Within r2SCAN+rVV10 on r2SCAN geometries, cleavage along a (111) plane doped with Cr at Ir sites in cubic Ir (Fm$\bar{3}$m) (chromium sheet concentration 3.91/nm², equivalent to 1 in every 4 primitive planar cells, neutral supercell, split at an interlayer distance of 2.22 Å) (remark: the same calculation in r2SCAN missed its lab check; r2SCAN probably overstates the clean faces' magnetism) is found to have a segregation energy per Cr atom from the bulk to the relaxed fracture surface (negative for an embrittler) of 0.23 eV and a relative change in relaxed W$_{sep}$ vs. the pure crystal of 2.4 %.